First-principles data

Task: estimate the r²SCAN result for AuZr5Sb3 (P63/mcm).
Answer: mean Bader effective charge Q_B of Zr 1.21 e, mean Bader effective charge Q_B of Au -1.39 e and mean Bader effective charge Q_B of Sb -1.55 e